beta-MoSi2 (P6222) / DFT-PBEsol / unit cell dimension a 4.577 Å / cell parameter along the c axis 6.570 Å [observed: a = 4.642, c = 6.529 Å (hexagonal C40, metastable phase)]
Ta$_{3}$TiC$_{2}$Sn$_{2}$ (P3m1), (11$\bar{2}$0) surface, 8.0 Å thick film / HSEsol+SOC / calculated electronic band gap 0.00 eV
AgZnGa (P3m1), (11$\bar{2}$0) surface, 8.8 Å thick film / DFT (LDA) / density of states within about 0.2 eV of the Fermi energy 0.300 states/eV per atom
Nb$_{6}$PtGa (I4/mmm), (100) surface, 11.9 Å thick film / hybrid DFT (HSE06) / density of states within about 0.2 eV of the Fermi energy 0.746 states/eV per atom
FeRu2Sn3 (Imma) / DFT-PBEsol / mean bond length at the Ru site for 10-fold coordination 2.728 Å
ordered Mg$_{0.25}$Cd$_{0.75}$Se$_{0.75}$Te$_{0.25}$ (P3m1), (11$\bar{2}$0) surface, 6.5 Å thick film / DFT (r2SCAN) / ionization energy 5.91 eV
Ga$_{6}$PAs$_{5}$ (Pmm2), Fe on the Ga site (site 1 of 4), substitution level 1/24 / DFT-PBEsol (remark: doubtful: the moment doesn't fit the electron count, so bands are partly filled on this k-mesh) / total magnetic moment per cell 4.327 μ_B / highest spin moment of any atom 3.021 μ_B
BaTaRhO$_{6}$ (P312) / HISS / highest spin moment of any atom 1.215 μ_B